{"formula": "HF-promoted aqueous Si–F hydrolysis in Si(SiH3)3–F (a model cluster for Si after halogen etching)", "case": "plus 3 explicit H2O, etchant conc. 1 M, proceeding associatively", "xc": "r2SCAN-D4/SMD//B3LYP-D4", "remark": "this method missed its lab check", "Δ‡G at 25 °C (greatest increase from the reactants or any preceding local minimum) [kJ mol⁻¹]": 68.5, "lg(k/s⁻¹) per bond from Eyring theory at 25 °C and c(etchant) = 1 mol/L": 0.8}
{"formula": "Ge–F cleavage reaction of Ge(OH)3-F with OH⁻ in water", "case": "plus 3 explicit H2O, etchant conc. 1 M, proceeding associatively", "xc": "r2SCAN-D4/SMD//B3LYP-D4", "remark": "this method missed its lab check", "Δ‡G at 25 °C (greatest increase from the reactants or any preceding local minimum) [kJ mol⁻¹]": 21.8, "lg(k/s⁻¹) per bond from Eyring theory at 25 °C and c(etchant) = 1 mol/L": 9.0}
{"formula": "Si–N bond cleavage in the silicon oxynitride cluster model Si(OSiH3)2(NH2)-NHSiH3 by HF in aqueous solution", "case": "microsolvated by 3 additional waters, etchant at 1 mol L⁻¹, second alternative to the lowest-energy path found, associative mechanism", "xc": "ωB97M-V/SMD//B3LYP-D4", "remark": "this method missed its lab check; ωB97M-V's Si-N barriers are far below those from measured etch rates", "Δ‡G at 25 °C (greatest increase from the reactants or any preceding local minimum) [kJ mol⁻¹]": 75.8}
{"formula": "aqueous oxidation of the Si-Si bond of Si(SiH3)(PH2)(OH)-SiH3 (a cluster model of silicon with phosphorus) by H2O2", "case": "reactants plus 3 explicit H2O, etchant conc. 1 M, multistep oxidative route", "xc": "r2SCAN-D4/SMD//B3LYP-D4", "remark": "this method missed its lab check", "Δ‡G at 25 °C (greatest increase from the reactants or any preceding local minimum) [kJ mol⁻¹]": 96.9, "lg(k/s⁻¹) per bond from Eyring theory at 25 °C and c(etchant) = 1 mol/L": -4.2}
{"formula": "aqueous etch step in which HF2⁻ breaks the Si-N bond of Si(OH)2-NH in silicon nitride modeled as the ring cluster Si(OH)2NH(SiH2NH)3", "case": "plus 3 explicit H2O, etchant conc. 1 M, proceeding associatively", "xc": "PBE0-D3(BJ)/SMD//B3LYP-D4", "remark": "this method missed its lab check; ωB97M-V's Si-N barriers are far below those from measured etch rates", "Δ‡G at 25 °C (greatest increase from the reactants or any preceding local minimum) [kJ mol⁻¹]": 55.0, "lg(k/s⁻¹) per bond from Eyring theory at 25 °C and c(etchant) = 1 mol/L": 3.2}
{"formula": "the aqueous cleavage of the Si-O bond of C8H24O4Si4 (SMILES C[Si]1(C)O[Si](C)(C)O[Si:1](C)(C)[O:2][Si](C)(C)O1, between its mapped atoms) by acid hydrolysis with H3O⁺", "case": "3 further explicit waters, etchant at 1 mol/L, associative path", "xc": "PBE0-D3(BJ)/SMD//B3LYP-D4", "remark": "this method missed its lab check; probably too high, as the hydronium must stay beside the bond", "Δ‡G at 25 °C (greatest increase from the reactants or any preceding local minimum) [kJ mol⁻¹]": 99.0, "lg(k/s⁻¹) per bond from Eyring theory at 25 °C and c(etchant) = 1 mol/L": -4.6}
{"formula": "aqueous cleavage of the Si-Si bond of Si(AsH2)(SiH3)(OH)-SiH3 (a cluster model of silicon with arsenic) by OH⁻", "case": "plus 3 explicit H2O, etchant conc. 1 M, proceeding associatively", "xc": "ωB97M-V/C-PCM//B3LYP-D4", "remark": "this method missed its lab check", "Δ‡G at 25 °C (greatest increase from the reactants or any preceding local minimum) [kJ mol⁻¹]": 49.5, "lg(k/s⁻¹) per bond from Eyring theory at 25 °C and c(etchant) = 1 mol/L": 4.1}
{"formula": "H2O2-mediated Al–O bond scission in the Al2O3 model cluster AlF2(H2O)-OAl(OH)2(H2O) in water without cleavage of the etchant's O–O bond", "case": "with 3 extra explicit water molecules and 1 M etchant, route where the new group first attaches to the metal", "xc": "r2SCAN-D4/SMD//B3LYP-D4", "remark": "this method missed its lab check; the metal has fewer neighbors than in many solids, so may react far more easily than its film; the metal may hold too few waters; ωB97M-V's barriers on metals are below measured ones; forms with a further bridge, which can be much lower, were left out", "Δ‡G at 25 °C (greatest increase from the reactants or any preceding local minimum) [kJ mol⁻¹]": 49.7, "lg(k/s⁻¹) per bond from Eyring theory at 25 °C and c(etchant) = 1 mol/L": 4.1}
{"formula": "the aqueous cleavage of the Zn-O bond of Zn(OH)(H2O)2-OGa(OH)2(H2O) (a cluster model of an oxide of In, Ga, Zn or Sn, such as IGZO or ITO) by oxalic acid", "case": "3 further explicit waters, etchant at 1 mol/L, an alternative to the lowest path found, a path on which the metal first binds the new group", "xc": "ωB97M-V/SMD//B3LYP-D4", "remark": "this method missed its lab check; rough, as a constrained structure stands in for a saddle; the metal has fewer neighbors than in many solids, so may react far more easily than its film; the metal may hold too few waters; ωB97M-V's barriers on metals are below measured ones; forms with a further bridge, which can be much lower, were left out", "Δ‡G at 25 °C (greatest increase from the reactants or any preceding local minimum) [kJ mol⁻¹]": 29.4}
{"formula": "the aqueous cleavage of the Ge-O bond of GeCl(OH)2-OGeH3 (a cluster model of GeO2) by acid hydrolysis with H3O⁺", "case": "3 further explicit waters, etchant at 1 mol/L, an alternative to the lowest path found, associative path", "xc": "ωB97M-V/C-PCM//B3LYP-D4", "remark": "this method missed its lab check", "Δ‡G at 25 °C (greatest increase from the reactants or any preceding local minimum) [kJ mol⁻¹]": 62.7}
{"formula": "Si-N cleavage reaction in silicon nitride wet etching by aqueous H2PO4⁻ (model cluster Si(NH2)3-NH2)", "case": "microsolvated by 3 additional waters, etchant at 1 mol L⁻¹, second alternative to the lowest-energy path found, associative mechanism", "xc": "ωB97M-V/C-PCM//B3LYP-D4", "remark": "this method missed its lab check; ωB97M-V's Si-N barriers are far below those from measured etch rates", "Δ‡G at 25 °C (greatest increase from the reactants or any preceding local minimum) [kJ mol⁻¹]": 48.0}
{"formula": "hydrolytic cleavage of the Si–O bond in a Si(OH)3-OGe(OH)3 cluster representing the oxide of SiGe in water", "case": "neat H₂O, associative path, 3 added explicit H₂O", "xc": "LC-ωPBE-D3(BJ)/SMD//B3LYP-D4", "remark": "this method missed its lab check", "Δ‡G at 25 °C (greatest increase from the reactants or any preceding local minimum) [kJ mol⁻¹]": 76.7, "common logarithm of the transition-state theory (TST) rate per bond per second in pure water at 25 °C": -0.6}
{"formula": "aqueous oxidation of the Ge-Ge bond of Ge(SiH3)2(OH)-GeH3 (a cluster model of SiGe) by HO2⁻", "case": "+3 explicit H2O, 1 M etchant, 1-step oxidation", "xc": "LC-ωPBE-D3(BJ)/SMD//B3LYP-D4", "remark": "this method missed its lab check; ωB97M-V's barriers for Ge and SiGe are far above those from measured etch rates", "Δ‡G at 25 °C (greatest increase from the reactants or any preceding local minimum) [kJ mol⁻¹]": 105.7, "lg(k/s⁻¹) per bond from Eyring theory at 25 °C and c(etchant) = 1 mol/L": -5.7}
{"formula": "aqueous cleavage of the Si-Si bond of SiH2(OH)-SiH2BH3⁻ (a cluster model of boron-doped silicon) by HF", "case": "plus 3 explicit H2O, etchant conc. 1 M, proceeding associatively", "xc": "PBE0-D3(BJ)/SMD//B3LYP-D4", "remark": "this method missed its lab check", "Δ‡G at 25 °C (greatest increase from the reactants or any preceding local minimum) [kJ mol⁻¹]": 130.5, "lg(k/s⁻¹) per bond from Eyring theory at 25 °C and c(etchant) = 1 mol/L": -10.1}
{"formula": "oxidation of the Si–H bond in the silicon cluster model Si(SiH3)2F–H by aqueous H2O2", "case": "reactants plus 3 explicit H2O, etchant conc. 1 M, multistep oxidative route", "xc": "DLPNO-CCSD(T)/CBS//B3LYP-D4 plus ωB97M-V/SMD solvation", "remark": "this method missed its lab check", "Δ‡G at 25 °C (greatest increase from the reactants or any preceding local minimum) [kJ mol⁻¹]": 110.9, "lg(k/s⁻¹) per bond from Eyring theory at 25 °C and c(etchant) = 1 mol/L": -6.6}
{"formula": "H3PO4-promoted aqueous-phase hydrolysis of the Si-N linkage in the Si(CH3)3-NHSiH3 cluster representing SiCN", "case": "microsolvated by 3 extra waters, 1 mol/L etchant, associative route, not the most favorable path found", "xc": "LC-ωPBE-D3(BJ)/SMD//B3LYP-D4", "remark": "this method missed its lab check; ωB97M-V's Si-N barriers are far below those from measured etch rates", "Δ‡G at 25 °C (greatest increase from the reactants or any preceding local minimum) [kJ mol⁻¹]": 50.0}